Simulation summary

Compound & Space group & Method & Remark & Configurational energy (Amm2 ordering taken as zero) [meV atom⁻¹] \\
\hline
SrBaZr$_{2}$O$_{6}$ & Fm$\bar{3}$m & PET-OMat-S (machine-learned potential) & - & 3.360 \\
In4Al2B2Sb3As5 & P1 & HSE06 & doubtful: it includes the strain energy of another functional's geometry & 24.61 \\
KLaTi2O6 & P4/mmm & PBE & doubtful: it includes the strain energy of another functional's geometry & 18.70 \\